compound; case; functional; remark; thermodynamically stable charge state for all Fermi levels in the gap of amorphous InGaZnO4 [e]
V_O + 2 H near the a-Al2O3/a-InGaZnO4 interface; 0.6 Å from interface 1 on the amorphous Al2O3 side; r²SCAN; "one site in one model; shallow levels aren't counted; the passivant doesn't stay bonded at the defect"; 4
Al on Ga's site near the interface of amorphous SiO2 on amorphous InGaZnO4; 2.6 Å into the amorphous InGaZnO4 from interface 1; HISS; "one site in one model; shallow levels aren't counted"; 0.00
substitutional Hf on an Ga site with added H near the amorphous HfO2/amorphous InGaZnO4 interface; 2.9 Å from interface 1 on the amorphous InGaZnO4 side; r²SCAN; "one site in one model; shallow levels aren't counted"; 2